First-principles data

HfO2(-111) (monoclinic, hydroxylated, 2.3 terminal OH nm⁻² + 2.3 bridging OH nm⁻²), C atom (in C3H9HfNO; bonded to 3 H and N) of the adsorbed product of the step (O)2Hf(NEtMe)2* + H2O → (O)2Hf(NEtMe)(OH)* + HNEtMe (earlier: Hf(NEtMe)4 binds at O-H and loses NEtMe as HNEtMe, then the grafted group loses NEtMe as HNEtMe to another O-H), coverage 0.76 per nm² / HSE06 ΔSCF on r²SCAN+rVV10 geometries (remark: not checked against measurements; the product may have lower forms) / XPS chemical shift of C 1s referenced to C bonded to 3 H and one N in TEMAHf vapor -0.12 eV
amorphous InGaZnO4 generated with a cooling rate of 3 K/ps, O atom (bonded to 1 In, 1 Ga and 1 Zn; 3.43 Å from the defect) at interstitial H (charge -1; as a hydroxyl; nearest metals Zn at 2.5 Å, Zn at 2.6 Å, Ga at 2.7 Å, Zn at 2.8 Å and Ga at 3.2 Å) / r²SCAN (remark: such values missed their lab check; a learned potential made the glass; metals trap two of the electrons, and in HSE06 such forms are almost never as stable as charge +1; includes a lasting rearrangement of the glass) / ¹⁷O quadrupole coupling constant (C_Q) 4.91 MHz / EFG tensor asymmetry 0.27
SiO2 in non-crystalline form, reaction Si-O + H2S → Si-SH + H-O of one molecule with one Si-O bond, at one 1.61 Å bond picked as typical, with the attacked Si bonded to 4 O, and the leaving O to 2 Si at an angle of 158° to the bond / transition-state theory on r²SCAN+rVV10 (remark: not checked against measurements; a learned potential made the glass; no tunnelling or back reaction) / log10 of the attempt frequency in s⁻¹ at 900 °C, including the zero-point energy factor 11.5
bare Ru(0001) surface, Si atom (in H3NSi3; bonded to H and N, and to 2 Ru of the surface; one of 2 alike) of reacted trisilylamine (split into H6NSi3 (on Ru) and 3 × H (on Ru)), coverage 0.99 per nm² / r²SCAN ΔSCF on r²SCAN+rVV10 geometries (remark: its lab check passed, but had no case like this; other products may be lower) / Si 2p3/2 BE (vs. E_F, one-point calibration to experiment) 99.96 eV
amorphous oxide with a metal composition of In:Ga:Zn = 1:3:6, O atom (bonded to 2 Ga and 2 Zn; 3.25 Å from the defect) at an O vacancy holding two H (charge +2; as one H on metal and a hydroxyl; the missing O was bonded to 1 In, 1 Ga and 2 Zn; nearest metals Ga at 1.9 Å, Zn at 2.0 Å, Zn at 2.2 Å, In at 3.1 Å and Ga at 3.5 Å) / HSE06 on r²SCAN geometries (remark: such values missed their lab check; a learned potential made the glass) / ¹⁷O quadrupole coupling constant (C_Q) 2.82 MHz
diamond cubic Si [Fd-3m], La on Si's site / r²SCAN (remark: may be far off, from a poor partition) / Q_Bader(La), q = +1 1.40 e / Q_Bader(La), q = 0 1.41 e / Q_Bader(La), q = -1 1.43 e
pristine Co(0001), reaction Hacac → C5H7O2* + H* (by C-H scission; Hacac = acetylacetone (enol)), 0.84 nm² cell / optB88-vdW//r²SCAN+rVV10 (remark: r2SCAN+rVV10 missed its lab check on barriers) / activation barrier from the adsorbed state 0.42 eV / apparent barrier (transition state vs. separated reactants) -0.59 eV
pristine Mo(110), inhibitor layer of butyltrihydroxysilane (bound by Si(nBu)(OH)3 → SiC4H11O3* + ½ H2), 1.54 nm² cell / rev-vdW-DF2//r²SCAN+rVV10 (remark: r2SCAN+rVV10 missed its lab check on layers' densities and losses) / ΔE_rxn per added molecule, 0 → 0.7 nm⁻² -2.45 eV / ΔE_rxn per added molecule, 0.7 → 1.3 nm⁻² -2.57 eV / ΔE_rxn per added molecule, 1.3 → 2 nm⁻² -2.65 eV / ΔE_rxn per added molecule, 2 → 2.6 nm⁻² -2.67 eV / ΔE_rxn per added molecule, 2.6 → 3.3 nm⁻² -2.71 eV / ΔE_rxn per added molecule, 3.3 → 3.9 nm⁻² -2.53 eV